First-principles data

Ga₃Al₃As₅Sb in No. 156, Si substitutional on Ga (site 2 of 3), dopant: Si, 11.1% by DFT (PBE) -> a 4.133 Å, c lattice constant 20.15 Å, mean dopant-site bond length (CN = 4) 2.440 Å, relative change in mean atomic volume 0.038 %
intermetallic NiCu₂ in No. 71, (100) face, t_film = 6.2 Å by DFT (PBEsol) -> theoretical electronic band gap 0.0 eV
perovskite NaZnF₃, (001) face, t_film = 5.4 Å by HSE06@PBE -> theoretical electronic band gap 6.3 eV
SnI₂ (tin iodide) in No. 164 by PBE+D3(BJ) -> V/N 40 Å³/atom
Mo3S5Se in Cm, sheet, 2 layers by DFT-LDA -> theoretical lowest direct bandgap 1.436 eV
willemite-II Si₃N₄, C substitutional on N, 1/16 substitution by DFT (PBE) -> substitutional energy 3.0 eV
Ta2NbSi6 in C222, neutral Nb vacancy, 36-atom cell by r2SCAN+rVV10 -> N(E) within ~0.4 eV of EF 0.291 states/eV per atom
CdMg3F8 in C2/m by r2SCAN meta-GGA -> theoretical widest gap in the density of states around EF 6.125 eV, theoretical HOMO-LUMO gap 6.125 eV
Li₄B₂O₅ in No. 15 by DFT-LDA (remark: doubtful) -> hole eff. mass (directional harmonic avg.) 3.123 m0
NbV₃O₈ (niobium vanadium oxide) in No. 65, neutral missing O atom (site 2 of 3), 24 atoms/cell by HSEsol -> net spin magnetic moment per cell 10 μB, largest local magnetic moment (spin contribution) 1.423 μB
InGaSe2 in P-3m1, Zn substituting for In, 1 in 8 by PBE+D3(BJ) -> a 3.899 Å, c lattice constant 16.14 Å, mean dopant-site bond length (CN = 4) 2.459 Å, relative change in mean atomic volume -1.923 %
ZrSe₃ (zirconium selenide), nanosheet by DFT (PBE) -> theoretical electronic band gap 0.5 eV
HfPtS4 in P2/m, sheet, 3 layers by LDA (VWN) (remark: doubtful: the cells may differ in a second way, such as a distortion that only some of them made, so their differences needn't come from the stated change) -> electron effective mass m* 0.42 m0
CrWN₂ (chromium tungsten nitride) in No. 164 by DFT (PBEsol) -> N(E) within ~0.4 eV of EF 0.642 states/eV per atom
Ni₂B (nickel boride) in No. 140, (101) face, t_film = 6.4 Å by DFT (PBEsol) -> work function Φ 5.0 eV
Ge₃Si₃N₈ in No. 174, neutral H interstitial, 28 atoms/cell by DFT (PBE) -> largest displacement of a host atom 0.216 Å
TiGeO₄ in No. 31, (100) face, t_film = 4.4 Å by LDA+U -> ionisation energy 6.6 eV
Sb4SeTe5 in Cm, (010) surface, 4.2 Å film by r2SCAN meta-GGA (remark: doubtful: it includes the strain energy of another functional's geometry) -> surface energy 0.1 J m-2
Si₂CGe in No. 115 by DFT (PBEsol) -> N(E) within ~0.4 eV of EF 0.189 states/eV per atom
CuGaSSe in No. 9 by DFT (PBEsol) -> electron effective mass m* 0.08 m0
In₃GaTe₄ (indium gallium telluride) in No. 97 by DFT (PBEsol) -> enthalpy of formation -0.2 eV atom⁻¹
Fe3CoB2 in Fmm2, (110) surface, 7.0 Å film by DFT-LDA -> surface energy 3.4 J m-2
intermetallic RuNiAl₂ in No. 123, (110) face, t_film = 8.4 Å by DFT (PBEsol) -> work function Φ 4.9 eV
PdBr₂ (palladium bromide) in No. 166, nanosheet, thickness 1 layer by rev-vdW-DF2 -> work function Φ 5.6 eV